Crystal	Space group	Case	Method	Change in the relaxation volume on pairing [Å³]	Largest displacement of a host atom [Å]	Bader charge of Ti [e]	Shortest Ti-Co distance [Å]	Displacement of Ti off the lattice site [Å]	Bader charge of C [e]
Co	Fm-3m	substitutional-interstitial Ti-C pair (Ti on the Co site), 108-site supercell, pair separation 2.05 Å, 4 common host neighbors, C coordinated by 5 Co	DFT-r2SCAN	1.2	0.20	1.38	2.48	0.14	-1.10